Simulation summary

When RbKCuP (P21/m) is calculated with PET-OMat-S (machine-learned potential), the shear modulus (Hill average) is 10.61 GPa, the Young's modulus (Hill average) is 27.12 GPa, the Poisson's ratio (Hill average) is 0.278, the longitudinal speed of sound in a polycrystal is 3.286 km/s, the transverse speed of sound in a polycrystal is 1.821 km/s and the elastic Debye temperature is 197.9 K.

We ran PBEsol on MoNi₂Cu intermetallic (P4/mmm) and found that its density of states within about 0.2 eV of the Fermi level is 0.728 states/eV per atom and its mean Fermi velocity is 3.736 10⁵ m/s.

When LaY2Co4Ga2 (C2/m) (+1.5% uniaxial strain along [001]) is calculated with r²SCAN, the longest distance from La to its first shell of neighbours is 2.679 Å.

We ran r²SCAN on TiCoPtZn intermetallic (I4̄m2) and found that its density of states within about 0.4 eV of the Fermi level is 0.325 states/eV per atom and its largest spin moment on one atom is 1.519 μB.